Calculated properties

Al-substituted GaN(0001) (one Al at the closest equivalent top-layer position with no bond to the reaction site, surface otherwise H-covered), reaction NH3(g) + CH3* → NH2* + CH4(g) (exchange with a surface group; the molecule's H atom bonds to the surface group's C atom, and the rest of the molecule stays on the surface) at a surface Ga atom, fractional H surface coverage 0.75, Ga-H at a neighbouring site, slab supercell with 1.05 nm² surface area per side by rev-vdW-DF2//r2SCAN+rVV10 (remark: not checked against measurements; includes a rearrangement after desorption) => product desorption energy -0.24 eV
reaction Ni(acac)2(g) + 5 AlH(CH3)2(g) → NiAl3(s) + 2 AlH2(acac)(g) + 2/7 CH2CCHCCH(g) + 29/14 H2(g) + 60/7 CH3(g), acac: acetylacetonate by CCSD(T) with measured sublimation enthalpies and rev-vdW-DF2's formation energy of the solid => ΔrH(298 K) 9.56 eV
amorphous Ta2O5 with 4.7 OH per 100 Å² of surface, reaction O-H* + Ru(EtCp)2 → O-Ru(EtCp)* + EtCpH (Ru(EtCp)2 = bis(ethylcyclopentadienyl)ruthenium) at a full inhibitor layer of butylphosphonic acid (bound by BuPO3H2 + OH* → PC4H10O3* + H2O; 4.7 per nm²), less one molecule per cell,, 1.27 nm² periodic slab, gas held at 10 Pa by transition-state theory on rev-vdW-DF2//r2SCAN+rVV10 (remark: not checked against measurements; from a constrained structure, not a true saddle; one patch of a glass that a learned potential made; the reference layer relaxed to a lower form; the separated products may be too high; the slab has a lower form; with estimated vibrations) => log10 of the net turnover frequency in s⁻¹ at 150 °C, neglecting competing reactions -34.1, log10 of the net turnover frequency in s⁻¹ at 250 °C, neglecting competing reactions -28.0, log10 of the net turnover frequency in s⁻¹ at 350 °C, neglecting competing reactions -23.9
the gas-phase dissociative electron attachment e⁻ + Ni(EtCp)H → NiH + EtCp⁻ by PBE0-D3(BJ)//ωB97X-D3(BJ) (remark: not checked against measurements) => thermochemical onset at 0 K 1.15 eV
polar orthorhombic (Pca21) ZrO2 with Sc on 6.25% of the cation sites and compensating vacancies on 1.56% of the O sites, (001) film at +2% biaxial strain, one quasi-random Zr30Sc2O63 cell, single domain, axis 1 the long one and 3 along the polarization as counted from fluorite by GGA-PBEsol (remark: not checked against measurements) => piezoelectric strain coefficient d33,f of a clamped thin film, normal to the film plane -5.99 pm/V
unsupported (210) nanosheet of 5 cation layers taken from cubic rock-salt MgO (Fm-3m), nothing adsorbed on either face by HSE06 on r2SCAN+rVV10 geometries (remark: not checked against measurements; the k-mesh can miss a band edge) => electron affinity from the bulk CBM, averaged over both surfaces -0.69 eV
the aqueous cleavage of the Si-O bond of Si(OH)3-OGa(OH)2(H2O) (a cluster model of a silicate of Ga) by HF2⁻, 3 further explicit waters, etchant at 1 mol/L, an alternative to the lowest path found, associative path by ωB97M-V/SMD//B3LYP-D4 (remark: this method missed its lab check; the metal has fewer neighbors than in many solids, so may react far more easily than its film; the metal may hold too few waters; forms with a further bridge, which can be much lower, were left out) => free energy of activation ΔG_act (25 °C, max. rise from reactants or any prior minimum) 45.6 kJ/mol
In2O3 bulk phase (space group Ia-3), etch reaction 1/2 In2O3(s) + 3 HCl(g) + 2 N2H4(g) → InCl3(N2H4)2(g) + 1.5 H2O(g) by ωB97M-V//r2SCAN+rVV10 (remark: only r2SCAN+rVV10 has a lab check's verdict) => overall reaction energy, normalized per atom removed -2.53 eV
amorphous In-Ga mixed oxide with a molar In-to-Ga ratio of 3:1, O atom (bonded to 3 In and 1 Ga; 2.80 Å from the defect) at an O vacancy holding one H (charge -1; as H on metal; the missing O was bonded to 1 In and 2 Ga; nearest metals Ga at 1.7 Å, Ga at 1.9 Å, In at 2.0 Å, In at 3.2 Å and Ga at 3.2 Å) by r²SCAN (remark: not checked against measurements; a learned potential made the glass; it may ionize in a larger cell; metals trap two of the electrons, and in HSE06 such forms are almost never as stable as charge +1; without the cell's charged background, about 0.2 eV higher per unit of positive charge; with the core hole its sign may differ) => initial-state ΔBE(O 1s) vs. the O mean in the defect-free film 0.26 eV, change in the atom's initial-state O 1s binding energy on introducing the defect -0.16 eV
H absorbed interstitially just beneath the RhAl(110) surface with Al/Rh termination, 10.6 H/nm² adlayer (8 per cell), weakest-bound atom placed in its most stable position 2.15 to 4.3 Å beneath the surface, all others adsorbed by rev-vdW-DF2 => largest atomic displacement in the host lattice caused by all the cell's hydrogen atoms together 0.20 Å, energy needed to deform the host lattice to accommodate all H atoms in the cell 0.60 eV
ferroelectric orthorhombic hafnium oxide, Ti substitutional on Hf (Ti_Hf) by HSE (remark: less sure for a partly filled d or f shell; the host's gap may be too narrow; this method missed its lab check) => acceptor level (0/-) above Ev 3.71 eV, acceptor level (0/-) below Ec 2.36 eV, double acceptor level (-/2-) above Ev 5.21 eV, double acceptor level (-/2-) below Ec 0.86 eV
MgO in the rock-salt structure with Be occupying 5 of the 16 Mg sites in the cell, most stable arrangement identified, cell fully relaxed at 0 GPa by DFT-LDA (remark: not checked against measurements; the rock-salt cell is probably only metastable) => formation energy from 0.687 MgO (rock salt) + 0.313 BeO (wurtzite) 332.2 meV per formula unit
aluminum arsenide, C substitutional on Al (C_Al), defects of charge +1, ignoring scattering from mobile carriers by r2SCAN + T-matrix and Boltzmann transport (remark: this method missed its lab check on dopants that give free carriers; the defect's scattering is probably a little low) => κL at 300 K with 1 × 10¹⁷ defects/cm³ 100 W/mK, lattice thermal conductivity κL (300 K, 1e18 defects/cm³) 98.4 W/mK, lattice thermal conductivity at 300 K for a defect concentration of 1 × 10¹⁹ cm⁻³ 84.8 W/mK, lattice contribution to the thermal conductivity at 300 K with 1 × 10²⁰ defects per cm³ 49.6 W/mK, κL at 300 K with 1 × 10²¹ defects/cm³ 22.4 W/mK
La2O3 on HfO2 (both amorphous), mean line of the regular O atoms inside the amorphous La2O3 in a stack by r2SCAN ΔSCF on HSE06 geometries (remark: one small model of the interface) => O 1s peak position (binding energy, amorphous La2O3 VBM at zero, calibrated to one experimental peak) 527.40 eV
reaction Sc(cyclo[C(CH2)CHCHCHCH])(MeCp)* → Sc(MeCp)* + cyclo[C(CH2)CHCHCHCH]* on Al/Sc-terminated Al3Sc(111) by RPBE//rev-vdW-DF2 (remark: DFT didn't follow the whole path) => activation energy from the adsorbed reactant 0.68 eV
isolated neutral S–Ar atom pair, lowest electronic state obtained, classical binary collision, repulsive part of the potential only, energy in the centre-of-mass frame by scalar-relativistic MP2 (remark: not checked against measurements) => cross section for momentum transfer at an energy of 100 eV 3.35 Å², cross section for momentum transfer at an energy of 300 eV 1.93 Å², cross section for momentum transfer at an energy of 1000 eV 0.827 Å²
amorphous Al2O3 with 7.2 OH per 100 Å² of surface, reaction O-H* + MoCl5 → O-MoCl4* + HCl at a full inhibitor layer of methanesulfonic acid (bound by MeSO3H + OH* → CH3SO3* + H2O; 3.6 per nm²), slab cell with a surface area of 1.11 nm² by r2SCAN+rVV10 (remark: not checked against measurements; a surface atom is drawn up, over an unknown barrier; one patch of a glass that a learned potential made; other bonds change too; the slab has a lower form) => reaction energy to the adsorbed products, relative to the separated reactants -0.14 eV, overall energy change of reaction from isolated reactants to isolated products -0.77 eV
amorphous oxide with a metal composition of In:Ga:Zn = 5:1:6, 17 O atoms (those within 4 Å of the defect) at an O vacancy holding one H (charge -1; as H on metal; the missing O was bonded to 2 In and 2 Zn; nearest metals In at 1.6 Å, In at 1.9 Å, In at 2.5 Å, Zn at 2.5 Å and Zn at 2.8 Å) by r²SCAN (remark: not checked against measurements; a learned potential made the glass; it may ionize in a larger cell; metals trap two of the electrons, and in HSE06 such forms are almost never as stable as charge +1; includes a lasting rearrangement of the glass; without the cell's charged background, about 0.2 eV higher per unit of positive charge) => mean O 1s binding energy shift in the initial-state approximation, relative to the same atoms without the defect -0.02 eV
melt-quenched amorphous InGaZnO4 (quench rate 3 K/ps), Ga atom (neighbours O at 1.83, 1.88, 1.88 and 1.88 Å; nearest metal In at 3.18 Å; 2.4 Å from the defect) at interstitial H (charge 0; as H on metal; nearest metals Zn at 1.8 Å, Ga at 2.1 Å, Ga at 2.4 Å, Ga at 2.6 Å and Ga at 3.3 Å) by r²SCAN (remark: a learned potential made the glass; the structure isn't a minimum in HSE06; this method's Ga and In couplings were 30 to 70% too small in two measured radicals; the isotropic part lacks core polarization; this form is never the stable one in HSE06) => Fermi contact term of the ⁶⁹Ga nucleus -41.1 MHz, smallest-magnitude principal value of the ⁶⁹Ga hyperfine tensor -39.9 MHz, ⁶⁹Ga hyperfine coupling Ayy (intermediate-magnitude principal value) -40.9 MHz, largest-magnitude principal component of the gallium-69 hyperfine interaction -42.7 MHz
HfO2 on Al2O3 (both amorphous), O atom (bonded to 1 Al at 1.75 Å and 2 Hf at 2.01 to 2.56 Å; 3.1 Å from the defect's centre; 1.3 Å into the amorphous Al2O3 from the interface) at an O vacancy (charge 0; 0.5 Å into the amorphous Al2O3 from the interface) in a stack by r2SCAN ΔSCF on HSE06 geometries (remark: atoms' shifts narrowly missed their lab check; one small model of the interface) => O 1s core-level shift relative to the same atom in the defect-free structure -0.25 eV
β-Ga2O3 (space group C2/m), F on O's site next to a vacancy of O, in the lowest form on its migration path by GGA-PBEsol (remark: a rival form or path lies close; not checked against measurements) => relaxation volume for q = +1, EF at the VBM -2.2 Å³, ΔV_rel (q = +1, EF = EC) 5.1 Å³
Si2N2O (space group Cmc21), Fe on Si's site, charge -2, spin 2, about C1 symmetry, nucleus: Si with 1 O at 1.65 Å and 3 N at 1.65 to 1.75 Å, 3.06 Å from the atom with the most spin by r2SCAN on HSE06 geometries (remark: the isotropic part lacks core polarization) => ²⁹Si isotropic hf coupling (Axx + Ayy + Azz)/3 -2.84 MHz, ²⁹Si anisotropic hyperfine parameter b (with A∥ = a + 2b) -0.52 MHz
lone cobalt adatom on suspended monolayer 1H-WS2 with one oxygen dopant replacing an S atom of the upper face by r2SCAN+rVV10 (remark: not checked against measurements) => Eb(top→bottom) through the sheet, referenced to the landing site 3.53 eV, penetration barrier from below, relative to the landing site 3.80 eV
wurtzite GaN with Sc on 50% of the cation sites, (0001) film at +1% biaxial strain, one quasi-random Ga24Sc24N48 cell, lowest unconstrained path found for polarization reversal in 48 formula units by r2SCAN+rVV10 (remark: not checked against measurements) => energy barrier for polarization reversal 53.2 meV per formula unit